Computed values

formula & symmetry & case & theory & remark & result \\
\hline
zinc-blende boron arsenide & - & substitutional chlorine on the arsenic site (ClAs), +2 charge state, excluding phonon scattering by free carriers & r²SCAN + T-matrix and Boltzmann transport & this method missed its lab check on dopants that give free carriers; rough, as an atom is too loosely held to be harmonic & κL at 300 K with 1 × 10¹⁷ defects/cm³ 1420 W/mK; 300 K lattice thermal conductivity at a defect density of 1E18 cm-3 1190 W/mK; lattice thermal conductivity at 300 K for a defect concentration of 1 × 10¹⁹ cm⁻³ 485 W/mK; lattice thermal conductivity at 300 K for a defect concentration of 1 × 10²⁰ cm⁻³ 86.3 W/mK \\
corundum-type gallium oxide & - & substitutional lanthanum on the gallium site (LaGa), neutral, La relaxed off-center, defect concentration 1 × 10²⁰ cm⁻³, directionally averaged & HSE06 (partly with r²SCAN force constants) + T-matrix and Boltzmann transport & the same calculation in r2SCAN missed its lab check; the change in the bonds probably reaches beyond the atoms calculated & lattice thermal conductivity at 300 K with defect scattering from the mass difference only 13.8 W/mK; κL (300 K, defect IFC perturbation only) 12.9 W/mK \\
monoclinic hafnium oxide & - & substitutional arsenic on the hafnium site (AsHf), +1 charge state, excluding phonon scattering by free carriers, isotropic average & HSE06 (partly with r²SCAN force constants) + T-matrix and Boltzmann transport & the same calculation in r2SCAN missed its lab check on dopants that give free carriers; the defect's scattering is probably a little low; the host's anharmonic force constants fit less well than usual & κL at 300 K with 1 × 10¹⁷ defects/cm³ 13.1 W/mK; 300 K lattice thermal conductivity at a defect density of 1E18 cm-3 13.0 W/mK; lattice thermal conductivity at 300 K for a defect concentration of 1 × 10¹⁹ cm⁻³ 12.8 W/mK; lattice thermal conductivity at 300 K for a defect concentration of 1 × 10²⁰ cm⁻³ 11.0 W/mK; κph (T = 300 K, n_def = 1 × 10²¹ cm⁻³) 6.43 W/mK \\
4H-SiC & P63mc & La on Si's site, 4H polytype, quasi-cubic (k) Si site, neutral, 1 unpaired electron, 1e20 defects/cm³, averaged over directions & HSE06 (partly with r²SCAN force constants) + T-matrix and Boltzmann transport & the same calculation in r2SCAN missed its lab check; leaves out scattering by the defect's spin or reorientation; from a small supercell, whose images affect the defect strongly; the force constants are rough & lattice thermal conductivity κL at 300 K for a boundary mean free path of 20 nm 25.1 W/mK; lattice thermal conductivity κL at 300 K for a boundary mean free path of 100 nm 52.3 W/mK; lattice thermal conductivity κL at 300 K for a boundary mean free path of 1000 nm 78.5 W/mK \\
rutile SnO2 & P42/mnm & S on O's site, neutral, 1e20 defects/cm³, averaged over directions & r²SCAN + T-matrix and Boltzmann transport & this method missed its lab check & lattice thermal conductivity κL at 300 K for a boundary mean free path of 20 nm 10.4 W/mK; lattice thermal conductivity κL at 300 K for a boundary mean free path of 100 nm 18.4 W/mK; lattice thermal conductivity κL at 300 K for a boundary mean free path of 1000 nm 28.2 W/mK \\
rhombohedral indium gallium zinc oxide & R3m, #160 & substitutional strontium on the gallium site (SrGa), orientationally averaged, ordered configuration, -1 charge state, without scattering by free carriers & r²SCAN + T-matrix and Boltzmann transport & this method missed its lab check on dopants that give free carriers; the defect's scattering is probably a little low; the real, disordered material conducts heat much less well & κL at 300 K with 1 × 10¹⁷ defects/cm³ 24.0 W/mK; 300 K lattice thermal conductivity at a defect density of 1E18 cm-3 23.8 W/mK; lattice thermal conductivity at 300 K for a defect concentration of 1 × 10¹⁹ cm⁻³ 22.7 W/mK; lattice thermal conductivity at 300 K for a defect concentration of 1 × 10²⁰ cm⁻³ 18.2 W/mK; κph (T = 300 K, n_def = 1 × 10²¹ cm⁻³) 10.5 W/mK \\
2H-aluminum nitride & - & substitutional palladium on the aluminum site (PdAl), charge state -3, free-carrier scattering neglected, defect concentration 1 × 10²⁰ cm⁻³, directionally averaged & HSE06 (partly with r²SCAN force constants) + T-matrix and Boltzmann transport & the same calculation in r2SCAN missed its lab check on dopants that give free carriers; the defect's scattering is probably a little low; from a small supercell, whose images affect the defect strongly; rough, as an atom is too loosely held to be harmonic & lattice thermal conductivity κL at 300 K for a boundary mean free path of 20 nm 24.5 W/mK; lattice thermal conductivity κL at 300 K for a boundary mean free path of 100 nm 45.7 W/mK; lattice thermal conductivity κL at 300 K for a boundary mean free path of 1000 nm 69.7 W/mK \\
beta-silicon nitride & - & substitutional iridium on the silicon site (IrSi), charge state +1, free-carrier scattering neglected, defect concentration 1 × 10²⁰ cm⁻³, directionally averaged & r²SCAN + T-matrix and Boltzmann transport & this method missed its lab check on dopants that give free carriers; the defect's scattering is probably a little low; this method makes the pure crystal's conductivity far too high & lattice thermal conductivity κL at 300 K for a boundary mean free path of 20 nm 16.3 W/mK; lattice thermal conductivity κL at 300 K for a boundary mean free path of 100 nm 27.2 W/mK; lattice thermal conductivity κL at 300 K for a boundary mean free path of 1000 nm 36.3 W/mK \\